We ran PET-OMat-S+D3(BJ) (machine-learned potential) on Al6 As5 Sb1 (No. 25) (remark: without LO-TO splitting) and found that its highest zone-center phonon is 383 cm⁻¹. When TiPtSi (F-43m) is calculated with r2SCAN (remark: without LO-TO splitting), the highest zone-center phonon is 294 cm⁻¹. When Co8 Pd1 (No. 139) is calculated with EAM (force field) (remark: without LO-TO splitting), the highest zone-center phonon is 270 cm⁻¹. When Cd2 K2 Sn1 Te4 (No. 12) is calculated with PBEsol (remark: without LO-TO splitting), the highest zone-center phonon is 162 cm⁻¹. When CrB-type vanadium monoboride (biaxial ε∥ = +2.4%, (100) plane) is calculated with r2SCAN (remark: without LO-TO splitting), the highest zone-center phonon is 728 cm⁻¹. When O7 Si2 Sr1 Ti1 (No. 63) (+1.5% axial strain in the [001] direction) is calculated with PBEsol (remark: without LO-TO splitting), the highest zone-center phonon is 1224 cm⁻¹. We ran r2SCAN on Zn4SSeTe2 (R3m) (remark: without LO-TO splitting) and found that its highest zone-center phonon is 306 cm⁻¹. We ran vdW-DF-cx on Cu1 Hf1 Pd1 Sn2 (No. 119) (remark: without LO-TO splitting) and found that its highest zone-center phonon is 233 cm⁻¹. We ran PET-OMat-S (machine-learned potential) on Cu2 Na1 Rb1 Se2 (No. 164) (remark: without LO-TO splitting) and found that its highest zone-center phonon is 183 cm⁻¹. We ran r2SCAN on Al2 Ir1 (No. 47) (remark: without LO-TO splitting) and found that its highest zone-center phonon is 425 cm⁻¹. We ran r2SCAN on Zn3WN4 (I-42m) (remark: without LO-TO splitting) and found that its highest zone-center phonon is 888 cm⁻¹. When Cs1 Sb1 Zn1 (No. 160) is calculated with PET-OMat-S (machine-learned potential) (remark: without LO-TO splitting), the highest zone-center phonon is 175 cm⁻¹.